the gas-phase reaction Ru(MeCp)2 → Ru(MeCp) + MeCp | CCSD(T)//PBE0-D3(BJ) (remark: not checked against measurements) | ΔH_diss(298 K) of the bond 604.5 kJ mol⁻¹
the gas-phase reaction GeMe3(OtBu) → GeMe2(OtBu) + Me | ωB97M-V//PBE0-D3(BJ) | ΔH_diss(298 K) of the bond 332.3 kJ mol⁻¹ | reaction Gibbs energy, ΔrG, at T = 298 K and p = 1 bar 282 kJ mol⁻¹ | reaction Gibbs energy, ΔrG, at T = 500 K and p = 1 bar 248 kJ mol⁻¹ | reaction Gibbs energy, ΔrG, at T = 700 K and p = 1 bar 215 kJ mol⁻¹